First-principles data

Formula	Symmetry	Theory	Result
pyrochlore yttrium hafnate	-	r2SCAN meta-GGA	distance to the next valence band 0.00 eV
Cu1 Pt1 Rh1 S4	No. 74	r2SCAN meta-GGA	electrons per atom (filled shells, Cu 3d) 9.7; band centre from the valence band top (filled shells, Cu 3d) -2.05 eV; electrons per atom (filled shells, Pt 5d) 8.3; band centre from the valence band top (filled shells, Pt 5d) -4.30 eV; electrons per atom (filled shells, Rh 4d) 7.8; band centre from the valence band top (filled shells, Rh 4d) -2.66 eV